Calculated properties

polar orthorhombic (Pca21) HfO2 with Y on 6.25% of the cation sites and compensating vacancies on 1.56% of the O sites, (111) film at +1% biaxial strain, one quasi-random Hf30Y2O63 cell, uniform polarization reversal through the tetragonal structure by GGA-PBEsol (remark: the same calculation in r2SCAN+rVV10 missed its lab check; the tetragonal structure is distorted; real films switch at far lower fields) => intrinsic coercive field for forward switching, from the steepest slope of the energy path 14.1 MV/cm, intrinsic coercive field from the maximum slope of the switching path, backward 12.2 MV/cm